InGa3O6 (space group R32) / DFT-PBE / total energy with respect to the R3-ordered phase: 0.533 meV per atom